DFT results

strontium copper silicide (Sr2CuSi) in R3m, rhombohedral, at the lattice parameters of Sr2CuGa | DFT (PBEsol) (remark: doubtful: two programs disagree under PBEsol) | net spin moment 0.11 μB/atom
CaCo2O6 in P-31m | PBEsol+SOC | net spin moment 0.44 μB/atom